HSE run on PbZrO4 [#119], same cell size and shape as ZrSnO4 finished: calculated smallest direct gap = 4.047 eV